DFT results

r²SCAN+rVV10 predicts that the reaction RuO4 → RuO3* + O* at a full inhibitor layer of HCOOH (bound by HCOOH → CHO2* + ½ H2; 5.6 per nm²) on clean TiN (100) facet (slab cell with a surface area of 1.78 nm²) (remark: its electronic state is in doubt) has a Bader charge of the reacting Ti atom at the transition state of 2.10 e, a Bader charge of the reacting Ru atom at the transition state of 1.91 e and a Bader charge of the reacting O atom at the transition state of -0.99 e.
r²SCAN + one-dimensional multiphonon theory with HSE06 coupling gives O-site N in wurtzite ZnO (M_tot = 2 μ_B at q = +1, M_tot = 1 μ_B at q = 0) (remark: one charge is never the lowest (negative U); one charge would lose its carrier to a band; from an extrapolated curve; other routes probably dominate; depends on where the coupling is taken; such values missed their lab check badly, and real capture can be far faster) a direct multiphonon capture cross-section at 300 K (electron capture at charge +1) of 3.8e-22 cm².
rev-vdW-DF2 predicts that SiClCH3(ads) → SiCH3(ads) + Cl(ads) on Si-terminated tetragonal WSi2(112) (remark: not checked against measurements) has a reaction energy (each species adsorbed separately) of -0.27 eV.
transition-state theory on ωB97M-V//r²SCAN+rVV10 predicts that tricarbonyl(cycloheptatriene)molybdenum adsorbed on a full inhibitor layer of trimethoxy(propyl)silane (bound by Si(nPr)(OMe)3 + H* → SiC5H13O2* + CH4O; 2.8 per nm²), less one molecule per cell, on amorphous SiO2 with 4.1 OH/nm² (slab cell with a surface area of 1.45 nm²) (remark: not checked against measurements; one patch of a glass that a learned potential made; the slab has a lower form; with estimated vibrations) has a Arrhenius activation energy of molecular desorption (250 °C) of 0.92 eV, a log10 of the rate constant of molecular desorption in s⁻¹ (150 °C) of 7.0, a log10 of the rate constant of molecular desorption in s⁻¹ (250 °C) of 9.1 and a log10 of the rate constant of molecular desorption in s⁻¹ (350 °C) of 10.5.
HISS predicts that Si dangling bond with two Si and one O back bonds near the Si(001)/SiO2 interface (located in Si, interface 1 at a distance of 1.3 Å) (remark: one site in one model; one charge is only metastable; the same calculation in HSE06 failed its lab check) has a transition level above valence band of Si (0/-1) of 1.57 eV.
r2SCAN meta-GGA gives an In atom (bonded to 5 O; 2.23 Å from the defect) at an O vacancy (charge +2; the missing O was bonded to 3 In; nearest metals In at 2.2 Å, In at 2.2 Å, In at 2.7 Å, In at 3.4 Å and In at 3.6 Å) in amorphous In-Ga-Zn-O (In:Ga:Zn = 3:1:1) (remark: such values missed their lab check, which had only other elements; a learned potential made the glass; includes a lasting rearrangement of the glass; the sign means little, as η is near 1) a quadrupole coupling C_Q of ¹¹⁵In of -243 MHz and a field-gradient asymmetry η of 0.93.
r2SCAN meta-GGA gives Si substituting for Al at the coincidence interface of RuAl(110) with Ta-terminated WC-type TaN(0001) (on the most strongly compressed Al site, 1.51 nm²/solute, 6:10 matched surface cells, rotated 24.7°, TaN strained by 1.6%/-0.5%) (remark: not checked against measurements; an idealized interface, with no sites tried inside the TaN) a segregation energy from a substitutional site in bulk RuAl (negative if bound) of 0.26 eV.
rev-vdW-DF2 gives the reaction MoHCp(CO)* → MoH(CO)* + (Cp)* on Mo(110) (remark: this method missed its lab check; the barrier may be too low, as DFT didn't follow the whole path; a much lower path may exist) an activation barrier from the adsorbed reactant of 1.60 eV.
LAK gives Cu3P in P-3m1, #164 (r2SCAN-relaxed structure) (remark: the lattice has imaginary phonons at 295 K in one or more functionals) a mean Fermi velocity of 6.97 ×10⁵ m/s.
HSE06 on r²SCAN geometries gives an In atom (with a share of the trapped electrons; neighbours O at 2.07, 2.08, 2.11 and 2.19 Å; nearest metal In at 3.15 Å; 3.18 Å from the defect) at interstitial H (charge -1; as a hydroxyl; nearest metals In at 2.4 Å, In at 2.7 Å, In at 2.7 Å, In at 2.8 Å and In at 3.0 Å) in indium gallium oxide (amorphous, 1 In per 2 Ga) (remark: such values missed their lab check, which had only other elements; a learned potential made the glass; it may ionize in a larger cell; metals trap two of the electrons, and in HSE06 such forms are almost never as stable as charge +1; includes a lasting rearrangement of the glass) a quadrupole coupling C_Q of ¹¹⁵In of -233 MHz and a field-gradient asymmetry η of 0.46.
PBEsol + Boltzmann transport with a constant relaxation time predicts that Lu3BC3 in Cmcm, #63 (r²SCAN geometry, a < b < c setting) (remark: the same calculation in r2SCAN missed its lab check on Hall coefficients for a constant mean free path) has an ordinary weak-field Hall coefficient at 295 K (negative if electron-like) (field along a) of -11.9 ×10⁻¹⁰ m³/C, an ordinary weak-field Hall coefficient at 295 K (negative if electron-like) (field along b) of -9.04 ×10⁻¹⁰ m³/C, an ordinary weak-field Hall coefficient at 295 K (negative if electron-like) (field along c) of 18.3 ×10⁻¹⁰ m³/C and an ordinary weak-field Hall coefficient at 295 K (negative if electron-like) (averaged over directions) of -0.860 ×10⁻¹⁰ m³/C.
ωB97M-V/SMD//B3LYP-D4 gives the first transition state in the aqueous cleavage of the Si-O bond of Si(OH)3-OAs(OH)2 (a cluster model of arsenic-doped oxide) by OH⁻ (3 further explicit waters, etchant at 1 mol/L, associative path; at this point: Si-O forms and H transfer) a Si-O Wiberg bond order (bond to the leaving group) of 0.72, an intrinsic atomic orbital charge on the central Si of 1.85 e, an intrinsic atomic orbital charge on the leaving O of -0.98 e and a Si-O Wiberg bond order (forming bond) of 0.37.
PBE0-D3(BJ)//ωB97X-D3(BJ) gives the gas-phase dissociative electron attachment e⁻ + HNEt2 → CH3CH2NHCH2CH2⁻ + H (parent molecule: diethylamine) (remark: not checked against measurements) a thermochemical threshold energy at 0 K of 4.04 eV.
rev-vdW-DF2 gives a parallel-stacked heterobilayer of PtSe2 on SnS2 switched from AbC AbC to AbC BcA by interlayer sliding (stacking written from the bottom layer up, anion sites capitalized, lattice mismatch fully accommodated by strain) (remark: not checked against measurements; sensitive to the choice of valence shells) an interlayer binding energy (in AbC AbC stacking) of 19.16 meV/Å², a sliding barrier (out of AbC AbC stacking) of 24.45 meV per unit cell, a sliding barrier per area (out of AbC AbC stacking) of 2.069 meV/Å², a sliding barrier (out of AbC BcA stacking) of 22.88 meV per unit cell and a peak interlayer shear stress (out of AbC AbC stacking) of 517 MPa.
HSE06 hybrid DFT predicts that a missing In atom complexed with In-site Mg in bixbyite In2O3 (charge -1, spin 1/2, on the In site with 6 O at a mean 2.18 Å and the In site with 6 O at a mean 2.19 Å, about C1 symmetry, nucleus: In with 6 O at 2.14 to 2.42 Å, 3.28 Å from the atom with the most spin) (remark: the isotropic part lacks core polarization) has a principal ¹¹⁵In hyperfine value (smallest in size) of -29.3 MHz, a principal ¹¹⁵In hyperfine value (middle in size) of -31.0 MHz and a principal ¹¹⁵In hyperfine value (largest in size) of -31.5 MHz.
TASK gives O vacancy with added H near the amorphous Al2O3/amorphous In3GaZn2O8 interface (0.4 Å deep in a-Al2O3, measured from interface 2) (remark: one site in one model; one charge is only metastable; the passivant doesn't stay bonded at the defect; a nearby site is lower; a lower state of another sort isn't counted; includes a wider rearrangement of the stack; its depth differs with its charge; the same calculation in HSE06 missed its lab check) a transition level above valence band of amorphous In3GaZn2O8 (+3/+2) of 2.51 eV.
r²SCAN+rVV10//rev-vdW-DF2 gives Al(CH3)3* → Al(CH3)2* + CH3* on the Al/Ni-terminated NiAl(110) surface with 12.8 preadsorbed Al atoms/nm² (lateral cell area: 0.94 nm²) (remark: the same calculation in rev-vdW-DF2 missed its lab check on clean surfaces' barriers; an adsorbed state may be short-lived; the surface itself rearranges; no saddle, as the path falls straight to the products; a reactant or product has no intact minimum) an energy of the proposed path's top above the separately adsorbed products of 0.00 eV.
PBEsol + Boltzmann transport with a constant relaxation time gives YAuGe in P63mc, #186 (r2SCAN-relaxed structure) (remark: the same calculation in r2SCAN missed its lab check on Hall coefficients for a constant mean free path; the mean Hall coefficient's sign depends on the scattering that is assumed; so anisotropic that a polycrystal's value can lie far from the mean) an ordinary weak-field Hall coefficient at 295 K (negative if electron-like) (field along a) of 106 ×10⁻¹⁰ m³/C, an ordinary weak-field Hall coefficient at 295 K (negative if electron-like) (field along c) of 113 ×10⁻¹⁰ m³/C and an ordinary weak-field Hall coefficient at 295 K (negative if electron-like) (averaged over directions) of 108 ×10⁻¹⁰ m³/C.
scalar-relativistic Hartree-Fock predicts that an isolated pair of neutral Cd and Lu atoms (lowest electronic state found, head-on collision, by centre-of-mass energy) (remark: not checked against measurements) has a distance of closest approach (at 1 eV) of 2.569 Å, a distance of closest approach (at 3 eV) of 2.258 Å, a distance of closest approach (at 10 eV) of 1.856 Å, a distance of closest approach (at 30 eV) of 1.528 Å, a distance of closest approach (at 100 eV) of 1.213 Å and a distance of closest approach (at 300 eV) of 0.960 Å.
HSE06 (partly with r²SCAN force constants) + T-matrix and Boltzmann transport predicts that substitutional Co in c-Si (neutral charge state, 1 unpaired electron, defect concentration 1 × 10²⁰ cm⁻³, T = 300 K, RTA) (remark: the same calculation in r2SCAN missed its lab check; leaves out scattering by the defect's spin or reorientation; rough, as its electronic state depends on the k-points) has a phonon frequency (below which 50% of the heat is carried) of 2.7 THz and a phonon mean free path (below which 50% of the heat is carried) of 75 nm.
rev-vdW-DF2//r²SCAN+rVV10 gives the reaction C5H13O3Si* + H2O → C5H14O3Si + OH* at a full inhibitor layer of trimethoxy(propyl)silane (bound by Si(nPr)(OMe)3 + H* → SiC5H13O2* + CH4O; 2.5 per nm²) on amorphous HfO2 with 6.7 OH per nm² (1.19 nm² cell) (remark: r2SCAN+rVV10 missed its lab check on layers' densities and losses; one patch of a glass that a learned potential made) an activation barrier (from the adsorbed state) of 0.81 eV, a transition-state energy (relative to the separated reactants) of 0.24 eV, a reaction energy (from the separated reactants to the adsorbed products) of -0.06 eV, a reaction energy (from the separated reactants to the separated products) of 0.76 eV and a desorption energy of the gaseous product of 0.82 eV.
RPBE + harmonic transition-state theory on rescaled r²SCAN geometries and vibrations gives diffusion of interstitial I in Cu in Fm-3m, #225 (at rest I takes a site of Cu and pushes that atom out, under 1 bar of I2, as if the solution stayed dilute and no compound formed) (remark: not checked against measurements; the small cell strains the interstitial, raising its energy; the small cell strains the saddle, raising its energy) a log10 of the permeability in atoms/(m s) (100 °C) of -70.3, a log10 of the permeability in atoms/(m s) (400 °C) of -30.9 and a log10 of the permeability in atoms/(m s) (800 °C) of -12.6.
DFT (PBEsol) predicts that Al-doped, O-deficient anatase TiO2 (2 Al_Ti + 1 V_O in 8 f.u.) (lowest arrangement found, (001) film at 0% biaxial strain, space group P-1, the ideal anatase cell's axes a ≤ b) (remark: the same calculation in PBEsol on the r2SCAN+rVV10 structure missed its lab check; the anatase cell is partly reconstructed) has an optical permittivity along a of 5.44, an optical permittivity along b of 5.44 and an optical permittivity along c of 5.52.
PBEsol + Boltzmann transport with a constant mean free path gives ScCu2 in I4/mmm, #139 (r2SCAN-relaxed structure) (remark: not checked against measurements) a transverse orbital magnetoresistance Δρ/ρ (averaged over three axes, with field times mean free path at 100 T nm) of 0.51 %, a transverse orbital magnetoresistance Δρ/ρ (averaged over three axes, with field times mean free path at 1000 T nm) of 20 %, a longitudinal orbital magnetoresistance Δρ/ρ (averaged over three axes, with field times mean free path at 100 T nm) of 0.24 % and a longitudinal orbital magnetoresistance Δρ/ρ (averaged over three axes, with field times mean free path at 1000 T nm) of 11 %.